Calculated properties

## Ca3Pt4Ga7 (C2/m)
DFT-r2SCAN results
hyperbolic window width: 0.00 eV
mean imaginary part of the interband dielectric function from 800 to 2500 nm: 52

## RhLi (P-6m2, hexagonal)
DFT-r2SCAN results
hyperbolic window width: 2.56 eV
mean imaginary part of the interband dielectric function from 800 to 2500 nm: 16